Calculated properties

When La3FeAl2O9 [P4/mmm] (-2% biaxial strain in the (001) plane) is calculated with DFT-PBEsol, the length of lattice vector a is 3.697 Å, the cell parameter along the c axis is 11.56 Å, the ρ is 7.048 g/cm3, the average nearest-neighbor distance is 2.014 Å, the smallest first-neighbour distance of lanthanum is 2.614 Å and the longest La bond length in the first coordination shell is 2.679 Å.
When α-sodium hydroxide [No. 63] (started as P21/m) is calculated with DFT (r2SCAN), the formation energy from the elements is -1.46 eV/atom. As measured, it has a formation enthalpy of -426.6 kJ/mol (α, 298 K).
When As1 Ga1 In1 Sb1 [No. 156] is calculated with SevenNet-0 (machine-learned potential), the formation energy from the elements is -0.18 eV/atom.
When Bi1 In1 Se2 Te1 [No. 160] is calculated with PET-MAD-S 1.6+D3(BJ) (machine-learned potential), the cell volume per atom is 28.9 Å^3/atom.
We ran PBE+D3(BJ) on InSb3Se2Te4 [Pm] and found that its cell volume per atom is 29.4 Å^3/atom.
We ran DFT-PBE on a sheet of AuHO2 (-1.5% uniaxial strain along a shortest lattice vector) (remark: doubtful) and found that its length of lattice vector a is 3.035 Å.
We ran DFT-PBE on Au1 Br2 K1 [No. 164] (remark: without LO-TO splitting) and found that its highest Γ-point phonon frequency is 132 1/cm.
We ran PET-OMAD-S (machine-learned potential) on ordered W₀.₅Mo₀.₅Si₂ [No. 12] and found that its cell volume per atom is 13.3 Å^3/atom.